Calculated properties

| crystal | space group | system | method | remark | result |
|---|---|---|---|---|---|
| Ag$_3$InTiSe$_4$ | P$\bar{4}$3m | neutral Ag antisite on the Ti site (AgTi), calculated in a cell of 36 atoms | TASK | - | net spin magnetization integrated over the cell 3 μ_B; maximum spin magnetic moment on a single atom 0.354 μ_B |
| Li$_2$RaGeSe$_4$ | I$\bar{4}$2m | (100) face, film thickness 7.0 Å | HSE06 | - | specific surface energy 0.3 J/m² |
| V2Fe3Si | P63/mmc | (10-10) surface, 8.0 Å film | PBEsol+DMFT | - | largest lasting magnetic moment of any d shell in the paramagnetic regime 2.243 μ_B; largest instantaneous d-shell magnetic moment 2.541 μ_B |
| KRuO3 | R-3m | Ir substituting for Ru, 1 in 8 | AM05 | doubtful: it includes the strain energy of another functional's geometry | substitution energy 1.5 eV |
| CsAuH3 | I4/mmm | - | PBEsol | - | harmonic average of the effective mass of holes over crystal directions 0.475 m_e; VRH shear modulus G 8.00 GPa; Young's modulus (Voigt–Reuss–Hill average) 20.53 GPa; elastic tensor component C$_{11}$ 29.21 GPa; elastic tensor component C$_{12}$ 4.48 GPa |
| Ga5AlSb6 | Pm | neutral Al-on-Ga antisite (site 4 of 5), 24-atom cell | r2SCAN | - | mean outward displacement of first-shell atoms from the defect site 0.009 angstrom; greatest distance moved by any host atom 0.011 angstrom |
| Ir$_5$Ge$_7$ | I4mm | - | r2SCAN | - | a 8.024 angstrom; c-axis length 6.140 angstrom |
| Hf$_5$Pd$_3$ | P4/mmm | (110) face, film thickness 11.4 Å | HSE06 | - | DOS near E$_F$ (about ±0.2 eV) 0.568 states/eV per atom |
| Zr$_3$SnN | Cmcm | O atom occupying a N lattice site (ON), 1 of 6 replaced | WC | - | DOS near E$_F$ (about ±0.4 eV) 0.521 states/eV per atom |
| SrCaPd$_6$Ga | Cm | - | r2SCAN+rVV10 | - | heat of formation -0.6 eV atom⁻¹ |
| TaBSe | R-3m | - | rev-vdW-DF2 | - | theoretical E$_{gap}$ 0.0 eV |
| Al$_4$PAsSb$_2$ | P3m1 | (11$\bar{2}$0) face, film thickness 10.3 Å | HSE06 | - | theoretical E$_{gap}$ 1.6 eV |
| Pd$_2$Ge | P31m | Sb atom occupying a Ge lattice site (SbGe) (site 2 of 2), 1 of 9 replaced | PET-MAD-S 1.6 (machine-learned potential) | - | substitution energy 0.2 eV |
| Ag$_2$TlAlS$_4$ | I$\bar{4}$ | - | DD-RSH-CAM | doubtful | theoretical largest energy gap near the Fermi level 1.708 eV |
| CrIr$_2$Rh | I$\bar{4}$m2 | - | PBEsol | without LO-TO splitting | highest phonon wavenumber at q = 0 (without LO–TO splitting) 234 cm⁻¹ |
| CdSnSb2 | I-42d | (110) surface, 18.4 Å film | r2SCAN | - | specific surface energy 0.5 J/m² |